* monoclinic Bi1 Cl1 O2 Pb1 (No. 11), As on the Bi site, sublattice concentration 1/8: PET-OMat-S (machine-learned potential) ΔE_sub 0.54 eV